First-principles data

* Ta4Cr3 [P6/mmm]: RPA@r2SCAN formation enthalpy -0.1 eV per atom
* YRe2Ga2C [P4/mmm]: r2SCAN+rVV10 (remark: doubtful: it includes the strain energy of another functional's geometry) formation enthalpy -0.3 eV per atom
* trigonal TaSi3C4 [P3m1]: GGA-PBEsol formation enthalpy -0.1 eV per atom
* trigonal Sb2AlNAs2 [P3m1]: LDA formation enthalpy 0.2 eV per atom